At the RPBE//rev-vdW-DF2 level, the reaction Cu(P(CH3)3)(Cp)* → Cu(P(CH3)3)* + (Cp)* on Al-terminated θ-CuAl2(001) precovered with 6.6 CH3 per nm² (lateral cell area: 1.83 nm²) (remark: the surface itself rearranges; the saddle has no imaginary mode on a rigid slab; the layer rearranges into a higher form than its reference, and a lower one may exist; the reactant is unbound in this method, so this means little) shows a forward activation barrier from the adsorbed reactant of 2.36 eV.
At the HSE06//r2SCAN+rVV10 level, diamond(111), with one H on each top C atom, after replacing 18.3 H per nm² by F (A = 0.88 nm² per surface cell) (remark: r2SCAN+rVV10 missed its lab check on level shifts) shows a valence band edge of the top half of the slab, referenced to the vacuum level of -8.87 eV.
According to PBEsol on HSE06 geometries, a pair made of a Hf substitutional on In and a Li substitutional on Zn (Hf_In–Li_Zn) in monoclinic InGaZnO4 [P2/m] (Ga and Zn ordered in rows, charge +1, spin 1/2, on the In site with 6 O at a mean 2.19 Å, about C1 symmetry, nucleus: Ga with 5 O at 1.86 to 2.11 Å, 1.97 Å from the atom with the most spin, the higher in isotropic coupling's size of 2 such) (remark: the isotropic part lacks core polarization) has a gallium-69 contact hyperfine constant of -49.5 MHz and an axial hyperfine coupling constant b of ⁶⁹Ga (with A∥ = a + 2b) of -0.71 MHz.
According to r2SCAN+rVV10, a bilayer of α-In2Se3-type Ga2Te3 (fourfold side down) in AbBcA BaAcB stacking (sites lettered from the bottom, anions in capitals) (remark: not checked against measurements; rough, as the gap is nearly or fully closed; a layer's own planes slip at some shifts, so it may keep its form only by symmetry) has a top of the valence band at 0.30 of the distance from Γ to M referred to the vacuum level above of -5.384 eV, a fraction of the VBM state localized on layer 1 from the bottom of 0.00 %, a fraction of the VBM state localized on layer 2 from the bottom of 100 %, an E_CBM at M w.r.t. the vacuum above the top surface of -5.385 eV, a fraction of the CBM state localized on layer 1 from the bottom of 86 % and a fraction of the CBM state localized on layer 2 from the bottom of 14 %.